First-principles data

| Formula | Symmetry | System | Theory | Remark | Isotropic ⁹¹Zr HFCC [MHz] |
|---|---|---|---|---|---|
| monoclinic zirconium dioxide | P2_1/c | O-site N, charge 0, spin 1/2, on the O site with 3 Zr at a mean 2.09 Å, about C1 symmetry, nucleus: Zr with 6 O at 2.05 to 2.27 Å and 1 N at 2.12 Å, 2.12 Å from the atom with the most spin | DD-PBE0 on HSE06 geometries | this charge is never the stable one; the isotropic part is numerically unsure by about 3 MHz; the isotropic part lacks core polarization | 12.9 |